Formula; Symmetry; System; Functional; Remark; Result
MoMnP2; No. 164; -; revPBE; doubtful: it includes the strain energy of another functional's geometry; energy of formation -0.53 eV per atom
EuAg3Au2; No. 65; -; PBEsol; -; volume 20.2 Å³ per atom
BiSbI6; -; 2D sheet, ε_biax = -0.8% in plane; HSE06; -; electron affinity 3.68 eV
CdZnSe2; P-4m2; -; PBE+D4; -; energy of formation -0.60 eV per atom
Cs2PtAuO6; No. 225; at 15 GPa; PBE; -; density of states within about 0.2 eV of the Fermi level 0.971 states/eV per atom
Ba3ZrTi2O9; P4mm; -; RPBE; doubtful: it includes the strain energy of another functional's geometry; energy of formation -2.92 eV per atom
tetragonal rutile VO2; -; under uniaxial strain of -1% in the [100] direction; PET-OMat-S (machine-learned potential); -; "energy relative to the unstrained cell 0.533 meV/atom; uniaxial stress, positive in tension -1.729 GPa"
TiTaSiGe; No. 25; -; PBEsol; -; energy of formation -0.40 eV per atom
In4P2AsSb; No. 25; -; PBEsol0; -; computed band gap 0.50 eV
BiAlO3; No. 160; at 2.5 GPa; PBEsol; -; mean electron mass 0.29 electron masses
PtGaAl; No. 166; -; PET-OMat-S (machine-learned potential); -; energy of formation -0.75 eV per atom
InBiO4; No. 63; -; PBE; -; volume 16.0 Å³ per atom
V3Co; Pm-3n; on the lattice of V3Rh; RPBE; -; net moment 0.00 μB per atom
TaMoO4; -; 2D sheet, ε_biax = +0.75% in plane; r2SCAN; -; work function 7.47 eV
MoCrO4; No. 35; under uniaxial strain of +2% in the [100] direction; PBEsol; -; "density of states within about 0.4 eV of the Fermi level 0.310 states/eV per atom; largest spin moment on one atom 2.374 μB"
Cd3SnTe4; No. 139; -; r2SCAN; -; "density 6.922 g/cm³; mean distance to the nearest neighbour 3.053 Å; lattice constant a 6.152 Å; lattice constant c 24.50 Å"